1. tetragonal HfPtPd<sub>2</sub> in I4/mmm, (100) face, 5.9 Å film: rev-vdW-DF2 work function 4.57 eV
2. monoclinic Zn<sub>2</sub>Sn<sub>2</sub>SiGeO<sub>10</sub> in C2: SG4 average volume per atom 12.8 A^3/atom
3. orthorhombic RbAg<sub>2</sub>Cl<sub>3</sub> in Immm, (010) face, 8.2 Å film: HSE06 VBM depth below vacuum 6.65 eV
4. orthorhombic GeSbTe in Pnna, two-dimensional structure, 2 layers: HISS computed min. direct gap 1.892 eV
5. monoclinic MgCdTe<sub>2</sub> in C2/m: r2SCAN (remark: doubtful: the average over energy may be far from the value at the Fermi level itself, and can even change the other way) D(E) averaged from about 0.4 eV below to about 0.4 eV above E<sub>F</sub> 0.242 states/eV per atom
6. CdI2-type HfTe<sub>2</sub>, Zr substitutional on Hf, 1 in 9: HSE06+D3(BJ) D(E) averaged from about 0.4 eV below to about 0.4 eV above E<sub>F</sub> 0.176 states/eV per atom
7. SrNiF4 in Cmc21, (010) surface, 14.3 Å film: PBEsol+DMFT (remark: not the ground state) maximum long-time d-shell magnetic moment in the paramagnetic phase 1.931 μB, largest instantaneous d-shell magnetic moment 1.949 μB
8. Mg4HfAg5 in P4/mmm, (101) surface, 9.4 Å film: PBEsol D(E) averaged from about 0.2 eV below to about 0.2 eV above E<sub>F</sub> 0.511 states/eV per atom
9. monoclinic AsTe<sub>2</sub> in C2/m: GAM (remark: doubtful: it includes the strain energy of another functional's geometry) E<sub>form</sub> 0.14 eV/atom
10. monoclinic CaLa<sub>2</sub>RuO<sub>6</sub> in P2<sub>1</sub>/c, Sn substitutional on Ca, 1 in 4: PBEsol (remark: doubtful) computed largest E<sub>g</sub> near the Fermi energy 0.267 eV
11. trigonal Zr<sub>6</sub>RuBi<sub>2</sub> in P31m, neutral Bi monovacancy, 27-atom cell: vdW-DF2 D(E) averaged from about 0.4 eV below to about 0.4 eV above E<sub>F</sub> 1.069 states/eV per atom
12. cubic Sr<sub>6</sub>TiO<sub>8</sub> in Fm-3m: DD-r2SCANH computed largest E<sub>g</sub> near the Fermi energy 6.042 eV, computed occupied-unoccupied gap 6.042 eV
13. orthorhombic MgZr<sub>3</sub> in Pmmn, neutral Mg monovacancy, 32-atom cell, Mg-rich: r2SCAN formation energy E<sub>f</sub> 2.64 eV
14. monoclinic SrTeF<sub>6</sub> in C2/m, (100) face, 4.5 Å film: LDA VBM depth below vacuum 7.02 eV
15. LaY2Cu in P4/mmm: r2SCAN D(E) averaged from about 0.2 eV below to about 0.2 eV above E<sub>F</sub> 1.236 states/eV per atom, average electron speed at the Fermi level 3.039 10⁵ m/s
16. trigonal MoReS<sub>2</sub>Te<sub>2</sub> in P3m1: rVV10 D(E) averaged from about 0.4 eV below to about 0.4 eV above E<sub>F</sub> 0.536 states/eV per atom
17. La2YSb2 in P4/mbm, neutral Sb vacancy, 30-atom cell: HSE06 D(E) averaged from about 0.4 eV below to about 0.4 eV above E<sub>F</sub> 0.784 states/eV per atom
18. Hf2SnSe6 in P-31m, sheet, 2 layers: HSE12 conduction band minimum below the vacuum level 5.48 eV
19. gamma-Ti<sub>3</sub>O<sub>5</sub>, F substitutional on O (site 1 of 3), 1 in 20: r2SCAN+rVV10 energy of substitution 0.66 eV
20. rhombohedral GeBi<sub>2</sub>Te<sub>4</sub> in R-3m, Ag substitutional on Bi, 1 in 8: HSE06 computed largest E<sub>g</sub> near the Fermi energy 0.940 eV, computed occupied-unoccupied gap 0.000 eV [lab value: undoped GeBi2Te4 (R-3m): band gap 0.18 eV]
21. triclinic Ba<sub>4</sub>SnSi<sub>3</sub>Ge<sub>4</sub> in P1: PBEsol average volume per atom 27.3 A^3/atom
22. tetragonal Ti<sub>5</sub>In<sub>2</sub>Sb in I4/mmm, neutral Ti monovacancy (next to 4 Sb and 8 Ti), 32-atom cell, from the pure elements: HSE06 (remark: doubtful: it includes the strain energy of another functional's geometry) formation energy E<sub>f</sub> 2.06 eV
23. Sc2Hf3N4 in P-3m1, Pb substituting for Hf (3-fold site), 1 in 12: r2SCAN+SOC (remark: doubtful: it includes the strain energy of another functional's geometry) energy of substitution 3.25 eV
24. rhombohedral RbScS<sub>2</sub> in R-3m, (11-20) face, 7.6 Å film: PBEsol VBM depth below vacuum 4.50 eV